Computed values

tetragonal NbZrCN(110) surface [P4/mmm], t$_{film}$ = 9.0 Å / DFT-LDA / theoretical band gap E$_{g}$: 0.00 eV
rhombohedral Bi$_{2}$SSe$_{2}$ [R$\bar{3}$m], isolated sheet, thickness of 2 layers / HSE06@PBE / conduction band minimum below the vacuum level: 4.92 eV
orthorhombic ZrRuSi$_{2}$ (zirconium ruthenium silicide) [Pmc2$_{1}$], (010) facet, t$_{film}$ = 14.1 Å / r²SCAN / D(E) averaged from about 0.2 eV below to about 0.2 eV above E$_{F}$: 0.578 states/eV per atom
rhombohedral Zr$_{2}$CN(11$\bar{2}$0) surface [R$\bar{3}$m], t$_{film}$ = 6.6 Å / GGA-PBE / workfunction: 3.21 eV
monoclinic In$_{4}$AlAs$_{5}$ (indium aluminum arsenide) [Cm] / HSE / theoretical maximum gap around the Fermi energy: 0.930 eV / theoretical electronic gap between occupied and empty levels: 0.930 eV
trigonal K$_{9}$Te$_{3}$H$_{2}$F [P$\bar{3}$m1], point defect Sb$_{\mathrm{Te}}$ (site 2 of 2), site fraction 1/6 / GGA-PBEsol / theoretical maximum gap around the Fermi energy: 2.326 eV / theoretical electronic gap between occupied and empty levels: 0.000 eV
tetragonal Hf$_{4}$Ni$_{4}$AlSn intermetallic [P4/m] / MACE-MPA-0 (machine-learned potential) / mean atomic volume: 16.5 Å³/atom
monoclinic HgMg$_{4}$ZnS$_{4}$Se$_{2}$ [Cm] / HSEsol / theoretical maximum gap around the Fermi energy: 2.401 eV / theoretical electronic gap between occupied and empty levels: 2.401 eV
orthorhombic CuAs$_{2}$ (copper arsenide) [Pnnm], (100) facet, t$_{film}$ = 11.9 Å / GGA-PBE / nearest-neighbor distance averaged over all atoms: 2.389 Å / distance between the top and bottom atomic planes of the slab: 10.96 Å / shortest interatomic distance: 2.299 Å
orthorhombic Cs$_{2}$ZrPAs [Immm] / PET-OMat-S (machine-learned potential) (remark: doubtful: it relaxed to a cell whose proportions differ from the given one's by over 8%; without LO-TO splitting) / top zone-centre optical mode: 261 cm-1
trigonal Ti$_{3}$CN$_{2}$(10$\bar{1}$0) surface [P$\bar{3}$m1], t$_{film}$ = 10.5 Å / GGA-PBE / nearest-neighbor distance averaged over all atoms: 2.020 Å / distance between the top and bottom atomic planes of the slab: 9.221 Å / shortest interatomic distance: 1.893 Å
tetragonal KLaHf$_{2}$O$_{6}$ (potassium lanthanum hafnium oxide) [I$\bar{4}$2m], (100) facet, t$_{film}$ = 8.5 Å / r²SCAN+D3(BJ) / conduction band minimum below the vacuum level: 2.00 eV
rock-salt SrS [Fm-3m], N substituting for S, 1 in 27 / r²SCAN (remark: doubtful) / largest on-site spin moment: 0.874 μB
orthorhombic Ta$_{2}$NbCN$_{2}$ [Amm2] / GGA-PBE / unit-cell parameter a: 2.927 Å / lattice constant b: 9.222 Å / cell length c: 5.222 Å / density: 11.66 g cm⁻³ / nearest-neighbor distance averaged over all atoms: 2.106 Å / shortest interatomic distance: 2.060 Å
monoclinic GeSi$_{2}$N$_{4}$(010) surface [P2$_{1}$/m], t$_{film}$ = 5.9 Å / GGA-PBE / E$_{vac}$ − E$_{VBM}$: 5.98 eV
WSeTe [P63mc], As substituting for Te, 1 in 8 / GGA-PBE (remark: doubtful: it includes the strain energy of another functional's geometry) / substitutional energy: 0.61 eV
rhombohedral AgLiCl$_{2}$ (silver lithium chloride) [R$\bar{3}$m] / LDA (VWN) / theoretical smallest direct gap: 2.788 eV
TiO2 [Pnma], (010) surface, 3.8 Å film / HSE / E$_{vac}$ − E$_{VBM}$: 8.91 eV; vs experiment: TiO2 (anatase, I41/amd): ionisation energy = 7.3 eV (valence band maximum relative to vacuum)
tetragonal TiNiSi$_{2}$ (titanium nickel silicide) [P4/mmm] / r²SCAN+rVV10 / D(E) averaged from about 0.4 eV below to about 0.4 eV above E$_{F}$: 0.487 states/eV per atom
monoclinic Mo$_{2}$RuIrO$_{8}$ (molybdenum ruthenium iridium oxide) [P2/m] / r²SCAN (remark: doubtful: two programs disagree under PBEsol) / mixing enthalpy with respect to P2/m Ru$_{3}$IrO$_{8}$ and P2/m Mo$_{3}$IrO$_{8}$: 8.973 meV atom⁻¹
InAlAsSb [R3m] / GGA-PBEsol (remark: doubtful) / D(E) averaged from about 0.2 eV below to about 0.2 eV above E$_{F}$: 0.041 states/eV per atom
rhombohedral InGaSe$_{2}$ (indium gallium selenide) [R3m], isolated sheet, number of layers: 1 / PBEsol+D3 (remark: doubtful) / conduction band minimum below the vacuum level: 4.08 eV
orthorhombic HfSnO$_{4}$ (hafnium tin oxide) [Cmmm], (100) facet, t$_{film}$ = 10.3 Å / GGA-PBE / surface energy: 0.97 J/m2
rhombohedral Pt$_{2}$In$_{3}$Sn intermetallic [R3m] / DFT-LDA (remark: doubtful: it includes the strain energy of another functional's geometry) / E$_{form}$: -0.48 eV atom⁻¹
monoclinic GaAl$_{3}$ intermetallic [C2/m], (010) facet, t$_{film}$ = 5.8 Å / GGA-PBE / workfunction: 4.19 eV
hcp Ag [P63/mmc], (0001) surface, 4.7 Å film / MS2 (remark: doubtful: it includes the strain energy of another functional's geometry) / surface energy: 1.02 J/m2; vs experiment: Ag (phase not stated): mean surface energy = 1.12 J/m² (at melting point)
monoclinic Al$_{6}$P$_{4}$SbAs(010) surface [Cm], t$_{film}$ = 17.9 Å / PBE0@PBE / conduction band minimum below the vacuum level: 3.98 eV
Cr2SbTe [P-6m2], (11-20) surface, 8.0 Å film / MACE-MPA-0 (machine-learned potential) / surface energy: 0.66 J/m2
tetragonal NiIn$_{2}$ intermetallic [I4/mcm] / PET-OMat-S (machine-learned potential) / C$_{44}$: 21.40 GPa
monoclinic Pd$_{3}$PtGe$_{4}$ (palladium platinum germanide) [Pm] / SevenNet-l3i5 (machine-learned potential) / E$_{form}$: -0.47 eV atom⁻¹
orthorhombic NaLiC$_{2}$ (sodium lithium carbide) [Imm2], point defect Mg$_{\mathrm{Li}}$, site fraction 1/8 / GGA-PBE / theoretical maximum gap around the Fermi energy: 2.904 eV / theoretical electronic gap between occupied and empty levels: 0.000 eV
trigonal B$_{2}$AlAsSb$_{2}$(11$\bar{2}$0) surface [P3m1], t$_{film}$ = 5.7 Å / GGA-PBEsol / theoretical band gap E$_{g}$: 0.00 eV